Calculated properties

PBE+D3 gives the neutral V_Se defect (site 2 of 2) in γ-InSe (R3m) (selenium-rich, 28 atoms/cell) (remark: doubtful: it includes the strain energy of another functional's geometry) a formation energy of 2.18 eV.
vdW-DF-cx gives the (010) surface plane of monoclinic ordered In0.75Ga0.25Sb (Cm) (4.6 Å thin film) an electron affinity of 3.67 eV.
TASK predicts that the Zn_Mn defect (site 1 of 2) in tetragonal Mn3O4 (I41/amd) (x_Zn = 16.7%) (remark: not the ground state) has a net spin moment of the cell of 21 μB and a largest spin moment on one atom of 4.434 μB.
DFT-HSE06 gives a sheet of MgMnZn2Cl8 (remark: doubtful: it includes the strain energy of another functional's geometry) an energy of mixing from MnZnCl4 and MgZnCl4 as such sheets of 0.160 meV/atom.
DFT-PBEsol predicts that the Co_Cu defect in orthorhombic Au3CuNi2Sn2 (Amm2) (1/4 substitution) has a lattice constant a of 4.117 Å, a lattice constant b of 5.649 Å, a lattice constant c of 11.12 Å, a mean distance from the doped site to its 10 nearest neighbours of 2.639 Å and a change in volume per atom of -0.494 %.
DFT (LDA) predicts that Cs4SnGeICl11 (Cm) has a mean electron effective mass of 0.52 m_e.
DFT-PBE gives the (100) surface plane of monoclinic HfWO4 (P21) (14.9 Å thin film) an electron affinity of 4.28 eV.
DFT-PBEsol gives the (110) surface plane of tetragonal WMo2 (I4/mmm) (6.6 Å thin film) a work function of 4.80 eV.
DFT-PBE predicts that Al substituting for Si in TiSiO4 (Cmmm) (25% Al) has a computed widest gap near the Fermi level of 1.366 eV and a computed gap between filled and empty levels of 0.000 eV.
PW91 gives the neutral V_Ge defect in ilmenite-type MgGeO3 (40-atom simulation cell, with respect to the elemental phases) (remark: doubtful: it includes the strain energy of another functional's geometry) a formation energy of 10.43 eV.
HSE06@PBE predicts that the (010) surface of Al2GeSiO7 (Cm) (3.9 Å film) has an ionization energy of 7.09 eV.
DFT (LDA) predicts that the (111) surface of Li3Sb (Pm-3m) (11.8 Å film) has a density of states within about 0.2 eV of the Fermi level of 0.408 states/eV per atom.
r²SCAN+rVV10 predicts that orthorhombic ordered Al2.5In0.5GaN3As (Imm2) (remark: doubtful: it includes the strain energy of another functional's geometry) has an energy of mixing from In3GaN3As and Al3GaN3As in the Amm2 structure of -31.81 meV/atom.
PET-MAD-S 1.6 (machine-learned potential) gives the neutral V_Cd defect (next to 3 S and 3 Se) in rhombohedral ordered CdSnS0.5Se1.5 (R3m) (32-atom simulation cell, with respect to the elemental phases) a formation energy of 1.07 eV.
SevenNet-0 (machine-learned potential) gives cubic HgAg3 (Pm-3m) a volume of 19.1 Å³/atom.
PET-OMat-S+D3(BJ) (machine-learned potential) predicts that triclinic ordered In0.2Ga0.8As0.4P0.6 (P1) has a shear modulus (Hill average) of 40.01 GPa, a Young's modulus (Hill average) of 101.1 GPa, a highest zone-centre vibration of the computed cell of 366.8 cm⁻¹, an energy of mixing from InGa4As5 and InGa4P5 in the I-4 structure of 2.920 meV/atom, a Poisson's ratio (Hill average) of 0.264 and a Vickers hardness (empirical estimate) of 6.041 GPa.
DFT (LDA) gives the Ni_Zn defect (site 1 of 2) in trigonal MgZn2O3 (P3m1) (x_Ni = 25%) a lattice constant a of 3.176 Å, a lattice constant c of 7.738 Å, a mean distance from the doped site to its 4 nearest neighbours of 1.921 Å and a change in volume per atom of -1.561 %.
PBE+D3(BJ) gives triclinic Mo3Se2S4 (P1) a lattice constant a of 5.527 Å, a lattice constant b of 5.529 Å, a lattice constant c of 6.403 Å, a density of 5.857 g/cm³, a mean distance to the nearest neighbour of 2.426 Å and a mean spacing of the layers of 6.148 Å.
DFT-PBEsol predicts that tetragonal ReWMo2O12 (I4mm) has a volume of 13.7 Å³/atom.
DFT-PBE predicts that a neutral Pd-on-Al antisite in Li2PdAl (F-43m) (32-atom cell, from the pure elements) has a formation energy of 0.34 eV.
DFT-PBEsol gives the (110) surface plane of thortveitite-type Mg2As2O7 (15.5 Å thin film) (remark: doubtful: it includes the strain energy of another functional's geometry) a surface energy of 0.58 J/m2.
DFT (LDA) predicts that the (100) surface of BaFe2S4 (I4/m) (10.9 Å film) (remark: doubtful) has a density of states within about 0.2 eV of the Fermi level of 0.855 states/eV per atom.
DFT (LDA) predicts that a (10-10) film of Pd (about 9 Å thick) has a work function of 5.59 eV.
DFT-PBE gives orthorhombic InGa2Sb3 (Imm2) a volume of 32.1 Å³/atom.